Simulation summary

Bi1 Br1 Ca1 S2 in C2/m; CAM-B3LYP; calculated widest gap near the Fermi level: 5.168 eV; calculated gap between filled and empty levels: 5.168 eV
HgCdSTe in R3m, neutral Te vacancy, 28-atom cell; B3LYP; calculated widest gap near the Fermi level: 2.033 eV; calculated gap between filled and empty levels: 2.033 eV
Ge3 Si1 in R3m; r²SCANh; calculated widest gap near the Fermi level: 1.240 eV; calculated gap between filled and empty levels: 1.240 eV
Ga8 S3 Se5 in P3m1; LDA (VWN); calculated widest gap near the Fermi level: 0.964 eV; calculated gap between filled and empty levels: 0.964 eV